Calculated properties

zinc-blende AlAs in F-43m, (110) surface, 10.1 Å film
functional: HSE06@PBE
calculated band-gap energy: 1.44 eV
experiment: bulk AlAs (cubic, F-43m): band gap 2.16 eV (indirect)

AuZn in #166
functional: PBE
calculated band-gap energy: 0.00 eV
experiment: AuZn (CsCl type, Pm-3m): band gap 0 eV (a metal, no gap)

Sn2SiGeO8 in #71
functional: revPBE
calculated band-gap energy: 1.68 eV

HfPdSi(001) surface in #62, t_film = 11.4 Å
functional: PBE
calculated band-gap energy: 0.00 eV